| Formula | Symmetry | Case | Functional | Remark | Result | experiment |
|---|---|---|---|---|---|---|
| ZrSc2N3 | #164 | - | MS1 | - | mean density of states in a window of roughly ±0.2 eV centred on EF 0.161 states/eV per atom | - |
| InNb15 | #221 | neutral interstitial nitrogen atom, 32-atom cell, Nb-rich | r2SCAN | - | E_f -2.3 eV | - |
| Lu3In3Te5Se | Cm | - | WC | doubtful: it includes the strain energy of another functional's geometry | E_f -0.9 eV atom⁻¹ | - |
| Al6Pt4Ca | #187 | neutral antisite platinum on the calcium sublattice, 66-atom cell, from the pure elements | r2SCAN | - | E_f 3.5 eV | - |
| InSr2 | #157 | neutral indium vacancy (9-fold site), 27-atom cell, Sr-rich | PBEsol | - | E_f 0.3 eV | - |
| Zn4Cu3Ag | #123 | - | r²SCAN+D3(BJ)-ATM | - | mean density of states in a window of roughly ±0.4 eV centred on EF 0.241 states/eV per atom | - |
| KPO2H2 | #15 | neutral oxygen vacancy, 24-atom cell, from the pure elements | r2SCAN | - | E_f 4.3 eV | - |
| MgAu2AgAl2 | P-3m1 | (10-10) surface, 11.6 Å film | PBEsol | - | workfunction 4.7 eV | - |
| Al3Zn2Y3 | #63 | neutral yttrium vacancy (next to 5 Al, 6 Y and 4 Zn), 48-atom cell, from the pure elements | r²SCAN+D3(BJ)-ATM | - | E_f 2.8 eV | - |
| In3Pd2 | #164 | niobium dopant on a palladium site, 5.56% Nb | r²SCAN+D3(BJ) | - | mean density of states in a window of roughly ±0.4 eV centred on EF 0.323 states/eV per atom | - |
| CuCoTi2 | #225 | - | EAM (force field) | - | longitudinal acoustic velocity (polycrystalline average) 5.149 km/s; shear sound speed (polycrystalline) 2.298 km/s; Debye temperature from elastic wave velocities 317.1 K | - |
| Cu3Ti4 | #191 | - | PBEsol | - | E_f -0.1 eV atom⁻¹ | - |
| InRh2Mn | #225 | zinc dopant on an indium site, 1 in 8 | r2SCAN | not the ground state | lattice parameter a 6.224 Å; average distance from the impurity site to the 8 nearest atoms 2.636 Å; relative change in mean atomic volume -1.226 % | - |
| SnAsTe3 | #160 | - | vdW-DF2 | - | mean density of states in a window of roughly ±0.2 eV centred on EF 0.481 states/eV per atom | - |
| alpha-W2La2O9 | - | cadmium dopant on a lanthanum site (site 2 of 2), 1 in 4 | v2-sregTM | - | M_tot per cell 1.004 μ_B; largest single-site spin moment (m_max) 0.402 μ_B | - |
| Bi2Pd5Sr | #71 | (001)-oriented surface, 5.7 Å film | optB86b-vdW | doubtful: it includes the strain energy of another functional's geometry | surface energy 1.1 J/m^2 | - |
| rutile SnO2 | - | - | MS-B86bl | - | computed largest eigenvalue gap in the neighborhood of the Fermi level 1.149 eV; computed HOMO-LUMO gap 1.149 eV | band gap = 3.6 eV (bulk) |
| WVNb2C3 | #160 | (11-20)-oriented surface, 4.6 Å film | r2SCAN | - | computed bandgap 0.0 eV | - |
| InGaP2 | Cm | (010) surface, 10.0 Å film | PBEsol+D3(BJ) | doubtful: it includes the strain energy of another functional's geometry | surface energy 1.0 J/m^2 | - |
| CsKCl2F2 | I4mm | neutral Cl vacancy (5-fold site), 30-atom cell | HSE06 | - | computed HOMO-LUMO gap 3.047 eV; M_tot per cell 1 μ_B; largest single-site spin moment (m_max) 0.528 μ_B | - |
| Mg6Ag5Sn | Immm | Sb substituting for Sn, 1 in 4 | mBEEF | - | mean density of states in a window of roughly ±0.4 eV centred on EF 0.268 states/eV per atom | - |
| Au4Ni | #87 | (101)-oriented surface, 10.0 Å film | AM05 | - | mean density of states in a window of roughly ±0.2 eV centred on EF 0.627 states/eV per atom | - |
| NiIr2Ca2 | #71 | (100)-oriented surface, 6.5 Å film | r2SCAN | - | workfunction 3.5 eV | - |
| TaVN | P3m1 | - | PBEsol+DMFT | - | highest long-lived on-site d-electron moment in the paramagnetic (PM) phase 0.180 μ_B; maximum instantaneous local moment of a d shell 1.816 μ_B | - |
| ZnCaBaSe3 | #63 | neutral barium vacancy, 36-atom cell | HSE06 | - | computed HOMO-LUMO gap 0.000 eV | - |
| VNb2Ta4C7 | #160 | - | r²SCAN+SOC | - | mean density of states in a window of roughly ±0.4 eV centred on EF 0.362 states/eV per atom | - |
| Al2Zr3HfC2 | #156 | neutral carbon self-interstitial, 32-atom cell, from the pure elements | PET-OMAD-S (machine-learned potential) | - | E_f 0.6 eV | - |
| Au2RhSc | #139 | hafnium dopant on a scandium site, 1 in 9 | SOGGA | doubtful: it includes the strain energy of another functional's geometry | substitutional energy -0.3 eV | - |
| RuSrSi3 | #107 | aluminum dopant on a silicon site (4-fold site), 1 in 27 | r²SCAN+D3(BJ)-ATM | - | substitutional energy 0.2 eV | - |
| Sc2N | #141 | (001)-oriented surface, 7.1 Å film | r2SCAN | - | surface energy 1.3 J/m^2 | - |
| AlAu2Ti | #123 | (110)-oriented surface, 8.6 Å film | r2SCAN | - | workfunction 4.4 eV | - |
| Nb3TaCa3N8 | #166 | neutral antisite tantalum on the niobium sublattice, 30-atom cell, from the pure elements | r2SCAN | - | E_f -0.4 eV | - |